{"formula": "α-Al₂O₃", "sg": "R3̄c, rhombohedral", "case": "Ir-for-Al substitution (Ir_Al), net spin 0 μB at charge 0 and 1 μB at charge -1", "xc": "DD-r²SCAN", "remark": "such values missed their lab check", "emission FWHM at 0 K for hole capture in charge state -1 [eV]": 0.83}